Calculated properties

* Sc2ZrCo3 [No. 164]: DFT (r2SCAN) density of electronic states g(E) within roughly 0.4 eV on either side of the Fermi level 0.404 states/eV per atom, spin polarization near E_F 33.89 %, largest local magnetic moment (spin contribution) 1.192 μB